triclinic C16H15NOS in P1, No. 1 by r2SCAN+rVV10 => distance to the next valence band 0.21 eV
monoclinic TlZnInS3 in P21/m, No. 11 by r2SCAN+rVV10 => distance to the next valence band 0.03 eV
triclinic Ag5Au3S4 in P1, No. 1 by DFT (r2SCAN) => distance to the next valence band 0.58 eV
monoclinic Tl3NdY2Se6 in C2/m, No. 12 by r2SCAN+rVV10 => distance to the next valence band 1.03 eV
monoclinic TlSrO2Cl in P21/m, No. 11 by DFT (r2SCAN) => distance to the next valence band 0.00 eV
monoclinic CsAg2BiS3 in P21/c, No. 14 by r2SCAN+rVV10 => distance to the next valence band 0.00 eV
trigonal Cs2Al2Sb2O7 in P-3m1, No. 164 by DFT (r2SCAN) => distance to the next valence band 0.00 eV
tetragonal MgGa2Te4 in I-4, No. 82 by r2SCAN+rVV10 => distance to the next valence band 0.00 eV
RbNa2BN2 in I4/mmm by DFT (r2SCAN) => distance to the next valence band 0.00 eV
tetragonal HfZrO4 in P-4m2, No. 115 by DFT (r2SCAN) => distance to the next valence band 0.00 eV
orthorhombic TlCdCl3 in Pnma, No. 62 by r2SCAN+rVV10 => distance to the next valence band 0.00 eV
monoclinic Cd4GeSe6 in Cc, No. 9 by r2SCAN+rVV10 => distance to the next valence band 0.00 eV
Cs2Rb3TlF6 in C2/m by DFT (r2SCAN) => distance to the next valence band 0.86 eV
rhombohedral Mg2HfSnO6 in R3, No. 146 by DFT (r2SCAN) => distance to the next valence band 0.00 eV
trigonal GeAt2 in P-3m1, No. 164 by r2SCAN+rVV10 => distance to the next valence band 0.69 eV
hexagonal KBe4SbO7 in P63mc, No. 186 by DFT (r2SCAN) => distance to the next valence band 0.02 eV
monoclinic C11H8N4 in P21/m, No. 11 by r2SCAN+rVV10 => distance to the next valence band 0.00 eV
rhombohedral Li4NBr in R-3m, No. 166 by DFT (r2SCAN) => distance to the next valence band 0.00 eV
monoclinic K3GeTe3 in C2/c, No. 15 by r2SCAN+rVV10 => distance to the next valence band 0.00 eV
triclinic C26H30Cl2F2N4O2Pd in P-1, No. 2 by r2SCAN+rVV10 => distance to the next valence band 0.06 eV
RbErZnS3 in Cmcm by r2SCAN+rVV10 => distance to the next valence band 0.02 eV
C10H12O4S in P21 by r2SCAN+rVV10 => distance to the next valence band 0.00 eV
monoclinic GaAlTe3 in Cc, No. 9 by r2SCAN+rVV10 => distance to the next valence band 0.12 eV
triclinic C20H11ClN2O2 in P-1, No. 2 by r2SCAN+rVV10 => distance to the next valence band 0.16 eV
cubic Cs2TlYF6 in Fm-3m, No. 225 by DFT (r2SCAN) => distance to the next valence band 2.18 eV
monoclinic C9H15NO7 in Cc, No. 9 by r2SCAN+rVV10 => distance to the next valence band 0.00 eV
C13H8O3S in C2/c by r2SCAN+rVV10 => distance to the next valence band 0.00 eV
trigonal Y6MgSi2S14 in P3, No. 143 by DFT (r2SCAN) => distance to the next valence band 0.00 eV
CsKLi2Te2 in P4mm by r2SCAN+rVV10 => distance to the next valence band 0.00 eV
rhombohedral Tl2BiInBr6 in R3, No. 146 by r2SCAN+rVV10 => distance to the next valence band 1.10 eV
monoclinic Rb2Pb2USe6 in C2/m, No. 12 by r2SCAN+rVV10 => distance to the next valence band 0.34 eV
tetragonal Ga2SeS2 in I41md, No. 109 by r2SCAN+rVV10 => distance to the next valence band 0.00 eV